First-principles data

Task: estimate the dielectric-dependent range-separated hybrid r2SCAN result for interstitial Zr inside the layer in free-standing monolayer ZrNCl (β) (remark: a further charge may be stable; a charge is only barely stable).
Answer: stable defect charge q (EF = midgap) 2 e, highest stable charge state 2 e and minimum stable charge state 0.00 e

Q: What does PBEsol on r2SCAN geometries give for sp²-bonded a-BN with one extra Co atom (EF − E_VBM = Eg/2) (remark: not checked against measurements; the glass is a bond-switching model; no lower charge was tried; the guest binds to a flaw of the glass in some cells)?
A: The equilibrium charge state is -1 e.

Task: estimate the PBE0-D3(BJ)//ωB97X-D3(BJ) result for the gas-phase abstraction Sc(acac)3 + CH3 → Sc(CH3C(O)CHC(CH2)O)(acac)2 + CH4 (acac: acetylacetonate) (remark: the same calculation in ωB97M-V missed its lab check on activation energies).
Answer: activation enthalpy at 298 K relative to the separated reactants on the doublet surface 20.1 kJ/mol

Q: What does r2SCAN meta-GGA give for Pt solute in molybdenum monocarbide (MoC) (P-6m2) (chemical potentials bounded by the elemental phases or spontaneous vacancy formation, competing compounds not considered) (remark: this method missed its lab check; this route is in doubt)?
A: The equilibrium activation energy Q for diffusion via C vacancies in the Mo-rich limit, measured from its lowest-energy site is 7.57 eV and the equilibrium activation energy Q for diffusion via C vacancies in the C-rich limit, measured from its lowest-energy site is 8.85 eV.